DFT results

| Compound | Case | Method | Remark | Initial-state Zn 1s core-level shift (CLS) from the mean Zn binding energy in the defect-free film [eV] | Initial-state zinc 1s core-electron binding energy minus that of the same atom without the defect [eV] |
|---|---|---|---|---|---|
| low-density amorphous structure of InGaZnO$_{4}$ at 4.75 grams per cubic centimetre | Zn atom (bonded to 4 O; 2.47 Å from the defect) at an O vacancy holding two H (charge +2; as one H on metal and a hydroxyl; the missing O was bonded to 2 In and 1 Ga; nearest metals Ga at 1.7 Å, In at 2.0 Å, In at 2.3 Å, In at 3.6 Å and Zn at 4.6 Å) | r2SCAN | not checked against measurements; a learned potential made the glass; without the cell's charged background, about 0.2 eV higher per unit of positive charge; with the core hole its sign may differ | 0.07 | 0.59 |